At the PBEsol on rescaled r²SCAN geometries level, the In-Pt pair (In on Ag's site and Pt on Ag's site) in Ag (Fm-3m) (108-site supercell, 5.03 Å apart, on lattice sites 5.03 Å apart, sharing 2 host neighbours) (remark: the same calculation in r2SCAN missed its lab check on indium's pairs in Cu and Ag; may not be converged with the k-mesh) shows a binding energy (positive for attraction) of -0.001 eV.
At the TASK level, V_O near the Al2O3/GaN(0001) interface (1.1 Å into the amorphous Al2O3 from interface 1, the Ga face, (0001), of GaN against Al2O3, at a site bonded to 2 Al + 1 Ga) (remark: one site in one model; includes a wider rearrangement of the stack; not converged with the cell's size; a lower structure may be missing; the same calculation in HSE06 missed its lab check) shows a U_eff (q = +1) of -0.38 eV.
At the DD-PBE0 level, F on O's site in amorphous In-Ga-Zn oxide (In:Ga:Zn = 3:2:1) (mean over sites, Fermi level at the conduction band minimum, against ½F2 and ½O2) (remark: a learned potential made the glass; not checked against measurements) shows an E_f (q = +1) of -0.61 eV.
According to PBEsol on HSE06 geometries, substitutional oxygen on the carbon site (OC) in zinc-blende SiC (3C polytype, charge +1, spin 1/2, about Td symmetry, nucleus: C with 4 Si at 1.88 to 1.89 Å, 3.5 Å from the atom with the most spin, mean of 12 alike) (remark: the cell is far too small for this state) has an isotropic ¹³C hyperfine coupling constant of 1.68 MHz, an axial component b of the carbon-13 hyperfine tensor (A∥ = a + 2b) of -0.02 MHz and a Voronoi spin population of the atom of 0.002 electrons.